DFT results

Ba2ZrGeO6 in Fm-3m by DFT-r2SCAN => formation energy -3.07 eV/atom